DFT results

Task: estimate the HSE result for a substitutional Ir impurity at the Zn site in zinc-blende ZnS in F-43m, no. 216.
Answer: nearest-neighbor Ir-S distance (charge state +2) 2.26 angstrom, Δr(Ir) from the lattice site, q = +2 0.07 angstrom, nearest-neighbor Ir-S distance (charge state +1) 2.27 angstrom, Δr(Ir) from the lattice site, q = +1 0.01 angstrom, nearest-neighbor Ir-S distance (charge state 0) 2.36 angstrom and Δr(Ir) from the lattice site, q = 0 0.02 angstrom